- diamond cubic Si (space group Fd-3m), substitutional thallium dopant, M_tot = 1 μ_B at q = 0, M_tot = 0 μ_B at q = -1: DD-r2SCAN (remark: from an extrapolated curve; such values missed their lab check) reorganisation energy λ for q = 0, starting at the q = -1 equilibrium geometry 0.05 eV, dimensionless Huang–Rhys coupling constant S for the defect relaxing in charge state 0 from its charge -1 geometry 2.7
- alpha-quartz SiO2 (space group P3221), B on Si's site next to interstitial H, net spin 1 μB at charge -1 and 0 μB at charge -2: HISS (remark: one charge is never the lowest (negative U); it has rearranged away from the named sites; the pair isn't bound at some charges; such values missed their lab check) reorganisation energy λ for q = -1, starting at the q = -2 equilibrium geometry 2.90 eV, reorganisation energy λ for q = -2, starting at the q = -1 equilibrium geometry 2.94 eV
- β-Si3N4 (space group P63/m), interstitial H, net spin 0 μB at charge +1 and 1 μB at charge 0, in a metastable form at charge +1: HSE (remark: a lower electronic state was found; one charge is never the lowest (negative U); such values missed their lab check) reorganisation energy λ for q = +1, starting at the q = 0 equilibrium geometry 4.31 eV
- 4H-SiC, oxygen-for-carbon substitution, at the k site of the C sublattice, magnetization 1 μB (charge state +1) and 0 μB (charge state 0), metastable geometry in charge state +1: r²SCAN (remark: such values missed their lab check) reorganisation energy λ for q = +1, starting at the q = 0 equilibrium geometry 1.38 eV, dimensionless Huang–Rhys coupling constant S for the defect relaxing in charge state +1 from its charge 0 geometry 36, ħΩ (charge +1, +1/0 configuration coordinate) 36 meV, reorganisation energy λ for q = 0, starting at the q = +1 equilibrium geometry 0.38 eV, dimensionless Huang–Rhys coupling constant S for the defect relaxing in charge state 0 from its charge +1 geometry 9.5, ħΩ (charge 0, +1/0 configuration coordinate) 33 meV